Task: estimate the RPA@PBEsol result for CdRhTe in F-43m, No. 216 (remark: doubtful: it includes the strain energy of another functional's geometry).
Answer: energy of formation -0.21 eV/atom

Q: What does PBEsol give for W2Au in C2/m?
A: The energy of formation is 0.33 eV/atom.

Task: estimate the MS0 result for Lu2Zr2S7 in Fd-3m.
Answer: energy of formation -1.66 eV/atom

Task: estimate the AM05 result for Rb3CoH6 in Fm-3m, No. 225.
Answer: energy of formation -0.28 eV/atom

Q: What does r²SCAN+rVV10 give for IrCoNiSi6 in Imm2, No. 44 (remark: doubtful: it includes the strain energy of another functional's geometry)?
A: The energy of formation is -0.47 eV/atom.

Q: What does RPA@r²SCAN give for KLaBr4 in P4/mmm, No. 123?
A: The energy of formation is -2.22 eV/atom.

Q: What does r²SCAN+D3(BJ) give for C18H16Cl2N4O2Te2 in P-1, No. 2?
A: The energy of formation is -0.14 eV/atom.

Task: estimate the rev-vdW-DF2 result for MoPt2Te6 in C2/m, No. 12.
Answer: energy of formation -0.18 eV/atom